Computed values

Within r²SCAN, H_i near the interface between amorphous SiO2 and β-Ga2O3(-201) (0.1 Å into the β-Ga2O3 from interface 2, bonded to 1 O at charge +1, bonded to 1 Ga at charge -1) (remark: one site in one model; a metastable level in HSE06; the H stays a proton, with its electrons on the stack's own atoms; its depth differs with its charge; the same calculation in HSE06 missed its lab check) is found to have a defect transition energy (0/-1) measured upward from the top of the β-Ga2O3 valence band of 1.88 eV.
a Ga vacancy near the interface of amorphous Al2O3 on β-Ga2O3(-201) (2.3 Å into the β-Ga2O3 from interface 1) was studied in HSE06 (remark: one site in one model; a metastable level; includes a wider rearrangement of the stack; this method missed its lab check), where its defect transition energy (+1/0) measured upward from the top of the β-Ga2O3 valence band equals 1.78 eV and its defect transition energy (0/-1) measured upward from the top of the β-Ga2O3 valence band equals 1.25 eV.